When Sb substituting for S in Mo2STe3 in P3m1 (1 in 4) is calculated with RPBE (remark: doubtful: it includes the strain energy of another functional's geometry), the substitution energy is 1.37 eV.
We ran rev-vdW-DF2 on Cl incorporated on the S sublattice (Cl_S) (site 3 of 3) in TaWS3Te in P3m1 (8.33% Cl) and found that its lattice constant a is 3.333 Å, its lattice constant c is 12.69 Å, its mean distance from the doped site to its 3 nearest neighbours is 2.577 Å and its change in volume per atom is 0.271 %.
We ran MACE-MPA-0 (machine-learned potential) on neutral Co on the Nb site (Co_Nb) in L12 NbCo3 (32-atom cell, Co-rich) and found that its defect formation energy is 0.77 eV.
We ran PET-MAD-S 1.6 (machine-learned potential) on the (001) surface of MgCuAs in P4/nmm (18.7 Å film) and found that its surface energy is 0.72 J/m².
We ran SevenNet-l3i5 (machine-learned potential) on a (010)-oriented surface of Ba2LaNbO6 in C2/m (12.3 Å film) and found that its surface energy is 0.87 J/m².
We ran GGA-PBEsol on neutral H in an interstitial position (H_i) in SnSi7 in R3m (32-atom cell) and found that its largest shift of a host atom is 0.350 Å.
We ran EAM (force field) on the (110) surface of TiAg in P4/nmm (6.0 Å film) and found that its surface energy is 1.18 J/m².
When a 2D sheet of InGaSSe in R3m (3 layers) is calculated with PBE+D3(BJ), the theoretical smallest direct gap is 1.018 eV.